[PBE+D3(BJ)] rhombohedral PtNiS2 [R3m]: density of states within about 0.2 eV of the Fermi energy = 0.577 states/eV per atom, mean Fermi velocity ⟨v_F⟩ = 4.980 10⁵ m/s
[DFT (PBE)] hexagonal NbRu2 [P6422], at 4.5 GPa: density of states within about 0.2 eV of the Fermi energy = 1.226 states/eV per atom
[DFT (r2SCAN)] tetragonal tin monophosphide: density of states within about 0.2 eV of the Fermi energy = 0.243 states/eV per atom, mean Fermi velocity ⟨v_F⟩ = 13.87 10⁵ m/s
[DFT (PBEsol)] tetragonal CSi7 [P-4m2]: density of states within about 0.2 eV of the Fermi energy = 0.056 states/eV per atom, G_Hill = 65.84 GPa, modulus of elasticity (Hill average) = 164.2 GPa, elastic modulus C11 = 192.4 GPa, elastic modulus C12 = 56.05 GPa, elastic modulus C13 = 73.00 GPa
[PBE+SOC] rhombohedral AgCu5Al2 [R-3m]: density of states within about 0.2 eV of the Fermi energy = 0.270 states/eV per atom
[DFT (r2SCAN)] ScCu [Pm-3m], on the lattice of ScAg: density of states within about 0.2 eV of the Fermi energy = 0.751 states/eV per atom, mean Fermi velocity ⟨v_F⟩ = 4.843 10⁵ m/s, G_Hill = 31.17 GPa, modulus of elasticity (Hill average) = 75.54 GPa, elastic modulus C11 = 85.19 GPa, elastic modulus C12 = 22.95 GPa
[DFT (PBE)] monoclinic PdPt3SiGe3 [Pm], -0.5% biaxial strain in the (001) plane: density of states within about 0.2 eV of the Fermi energy = 0.288 states/eV per atom
[RPBE] monoclinic AuNi2SbO4 [P2/m]: density of states within about 0.2 eV of the Fermi energy = 0.560 states/eV per atom
[rSCAN] orthorhombic ZrTi2Si2Ge [Cmmm]: density of states within about 0.2 eV of the Fermi energy = 0.501 states/eV per atom
[optB88-vdW] tetragonal NiCu2Zn [P4/mmm], -0.8% uniaxial strain along [110]: density of states within about 0.2 eV of the Fermi energy = 0.283 states/eV per atom, mean Fermi velocity ⟨v_F⟩ = 6.291 10⁵ m/s
[AM05] monoclinic PdCu5Sn2 [Pm], +1% uniaxial strain along [100], other dimensions held: density of states within about 0.2 eV of the Fermi energy = 0.307 states/eV per atom
[optB86b-vdW] tetragonal SiGe [I-4m2]: density of states within about 0.2 eV of the Fermi energy = 0.372 states/eV per atom, mean Fermi velocity ⟨v_F⟩ = 12.89 10⁵ m/s
[optB88-vdW] orthorhombic WMoGeSi3 [Amm2], -0.75% uniaxial strain along [010] (remark: doubtful): density of states within about 0.2 eV of the Fermi energy = 0.120 states/eV per atom
[r2SCAN+rVV10] tetragonal CdZnO2 [P4mm], on the lattice of CdSnO2: density of states within about 0.2 eV of the Fermi energy = 0.160 states/eV per atom, mean Fermi velocity ⟨v_F⟩ = 4.609 10⁵ m/s
[WC+SOC] hexagonal gallium(II) selenide [P63/mmc], +3% biaxial strain in the (11-20) plane: density of states within about 0.2 eV of the Fermi energy = 0.318 states/eV per atom
[DFT (LDA)] Co2NiGe6 [P-3m1], at 3 GPa: density of states within about 0.2 eV of the Fermi energy = 0.282 states/eV per atom